DFT results

compound & space group & method & remark & magnetic moment [μB per atom] \\
\hline
LaNiGe & P4/nmm, no. 129 & r2SCAN meta-GGA & - & 0.00 \\
La2HfTe5 & C2/m & r2SCAN+rVV10 & - & 0.00 \\
SrSm2S2F4 & P-4m2, no. 115 & r2SCAN meta-GGA & 4f moments left out & 0.00 \\
La2Ni2Cd & Cmmm & r2SCAN+rVV10 & - & 0.00 \\
CaAuP & P6_3/mmc, no. 194 & r2SCAN+rVV10 & - & 0.00 \\
GeWO4 & P213 & r2SCAN meta-GGA & - & 0.00 \\
TlCu4Se3 & P4/mmm, no. 123 & r2SCAN meta-GGA & - & 0.00 \\
Cs2PdI4 & P4/mmm, no. 123 & r2SCAN+rVV10 & - & 0.00 \\